Computed values

r2SCAN+rVV10 gives GeIr2Se2S (P21) an average volume per atom of 17 Å³ per atom. hybrid DFT (HSE06) predicts that rhombohedral NbTaK2O6 (R3m) has a theoretical Eg^dir of 3.58 eV and a theoretical electronic band gap Eg with SOC included of 3.52 eV. Measurements on KTa0.5Nb0.5O3 (alloy) find a band gap of 3.6 eV.